Within vdW-DF3-opt1, La3Y3MgIn2Al3 (Imm2) (remark: doubtful: it includes the strain energy of another functional's geometry) is found to have a ΔH_mix relative to LaYInAl (F-43m) and LaYMgAl (F-43m) of -2.610 meV per atom.